Calculations on near-interface H interstitial in the m-HfO₂(001)/a-SiO₂ stack (distance to interface 2 = 0.5 Å, in a-SiO₂, CN(O) = 1 at q = +1, CN(Hf) = 2 at q = -1) with r²SCAN (remark: one site in one model; the same calculation in HSE06 missed its lab check) yield an ε(+1/-1) − E_VBM (monoclinic HfO₂) of 3.35 eV.